{"compound": "Ag4MgF6", "space_group": "P4/mnc, tetragonal", "method": "DFT (r2SCAN)", "remark": "has imaginary modes", "high-frequency dielectric constant ε_∞": 3.20, "index of refraction": 1.79, "birefringence magnitude": 0.041, "reflectivity below the band gap": 0.080, "α_e [Å³ per formula unit]": 15.4, "ω_LO,max [1/cm]": 525}
{"compound": "InAlS3", "space_group": "Cmc21", "method": "r2SCAN+rVV10 and r2SCAN", "position of the strongest Raman peak [1/cm]": 108, "percentage contribution of the strongest mode to the total integrated Raman intensity": 30, "Raman efficiency of the strongest peak [×10⁻⁹ per cm per sr]": 850, "differential Raman cross section per unit volume summed over all lines [×10⁻⁹ per cm per sr]": 2800, "average high-frequency dielectric constant ε_∞": 5.45}
{"compound": "Ag2GeS3", "space_group": "Cmc21, orthorhombic", "method": "DFT (r2SCAN)", "hole Fröhlich coupling constant": 0.95, "dimensionless Fröhlich coupling strength for conduction electrons": 0.41}
{"compound": "Rb4Mg3H10", "space_group": "Cmce, orthorhombic", "system": "at a temperature of 300 K", "method": "DFT (r2SCAN)", "phonon frequency below which 50% of the heat is carried for a grain size of 100 nm [1/cm]": 42, "phonon frequency below which 90% of the heat is carried for a grain size of 100 nm [1/cm]": 167}
{"compound": "LiFeP2O7", "space_group": "P21, monoclinic", "system": "at a temperature of 600 K", "method": "r2SCAN+U", "phonon frequency below which 50% of the heat is carried for a grain size of 100 nm [1/cm]": 67, "phonon frequency below which 90% of the heat is carried for a grain size of 100 nm [1/cm]": 225}
{"compound": "ZnBeTe2", "space_group": "I-42d, tetragonal", "method": "r2SCAN+rVV10 and r2SCAN", "remark": "signs depend on the cell's orientation", "piezoelectric constant d14 [pC/N]": -2.3, "piezoelectric constant d36 [pC/N]": -3.0}
{"compound": "YScO3", "space_group": "R-3, rhombohedral", "system": "at a temperature of 300 K", "method": "DFT (r2SCAN)", "frequency at which the normalised accumulated lattice thermal conductivity reaches 50% [1/cm]": 69, "frequency at which the normalised accumulated lattice thermal conductivity reaches 90% [1/cm]": 207}
{"compound": "ErZnGa", "space_group": "P63mc", "method": "DFT (r2SCAN)", "ρ_a(300 K) [μΩ·cm]": 13, "resistivity parallel to c at 300 K [μΩ·cm]": 50}